We ran Boltzmann equation in PET-MAD, on a structure that the potential relaxed and DFT didn't on monoclinic lanthanum orthovanadate (temperature: 600) and found that its mean lattice thermal conductivity κ_L at 600 K (BTE, machine learning potential) is 1.35 W/m-K, its κ_L along the highest-κ_L direction (BTE, MLIP, 600 K) is 1.51 W/m-K, its κ_L along the lowest-κ direction at 600 K (MLIP, BTE) is 1.22 W/m-K, its lattice thermal conductivity anisotropy ratio κ_max/κ_min at 600 K (BTE, machine-learned potential) is 1.24, its Tr(κ_L)/3 of the isotope-pure crystal at 600 K from the phonon Boltzmann equation with an ML interatomic potential is 1.35 W/m-K and its mean ratio of phonon linewidth to phonon frequency at 600 K from the Boltzmann equation with MLIP force constants is 6.65 %. When SrAl2O4 [P21] (temperature: 600) is calculated with Boltzmann equation in PET-MAD, on a structure that the potential relaxed and DFT didn't, the mean lattice thermal conductivity κ_L at 600 K (BTE, machine learning potential) is 1.71 W/m-K, the κ_L along the highest-κ_L direction (BTE, MLIP, 600 K) is 2.02 W/m-K, the κ_L along the lowest-κ direction at 600 K (MLIP, BTE) is 1.47 W/m-K, the lattice thermal conductivity anisotropy ratio κ_max/κ_min at 600 K (BTE, machine-learned potential) is 1.37, the Tr(κ_L)/3 of the isotope-pure crystal at 600 K from the phonon Boltzmann equation with an ML interatomic potential is 1.71 W/m-K and the mean ratio of phonon linewidth to phonon frequency at 600 K from the Boltzmann equation with MLIP force constants is 4.70 %.